{"compound": "diffusion of the pair of substitutional Fe and a vacancy on Ti sites along the Σ3 (112)[1-10] symmetric tilt grain boundary in rock-salt TiN", "method": "RPBE", "remark": "not checked against measurements", "ΔE_seg (reference: same defect in bulk TiN, negative = segregation favored) [eV]": -1.45}